Within DFT-PBEsol, orthorhombic ordered In₀.₂₅Al₀.₇₅N (Pmm2, no. 25) is found to have a volume of 11.6 Å³/atom. orthorhombic WTaRuNi (Pmmm, no. 47) was studied in PET-OMat-S (machine-learned potential) (remark: without LO-TO splitting), where its highest zone-center phonon frequency equals 226 cm-1. orthorhombic CaIrRh (Imma, no. 74) (on the lattice of SrIrRh) was studied in DFT-r2SCAN, where its density of states within about 0.2 eV of the Fermi level equals 0.932 states/eV per atom, its Drude plasma energy (mean over directions) equals 4.052 eV and its resistivity times mean free path, ρλ (mean over directions) equals 12.98 10⁻¹⁶ Ω m². orthorhombic BFCl₂ (Cmcm, no. 63) (at 3 GPa) was studied in optB88-vdW (remark: without LO-TO splitting), where its highest zone-center phonon frequency equals 1186 cm-1.